| Compound | Case | Theory | Remark | Core-level C 1s binding energy (from the vacuum level of the adsorbate-free surface, calibrated to one measured line) [eV] |
|---|---|---|---|---|
| amorphous SiO2 with 4.1 OH per nm² | C atom (in C12H33HfN4; bonded to 3 H and N; C-N 1.44 Å; one of 3 alike) of reacted Hf(NEtMe)4 (turned into C12H33HfN4 (with H from the slab, on O)), coverage 0.69 per nm² | r2SCAN ΔSCF on r2SCAN+rVV10 geometries | its lab check passed, but had no case like this; one small patch, and a learned potential made the glass; the surface is metastable, as it has a lower form; other products may be lower | 290.02 |